PtZn7Ni in Fmm2, #42 / PBEsol / cell volume per atom 13.3 Å³/atom
Mo2WAl in P4/mmm, #123 / optPBE-vdW (remark: without LO-TO splitting) / highest phonon wavenumber at q = 0 (without LO–TO splitting) 325 1/cm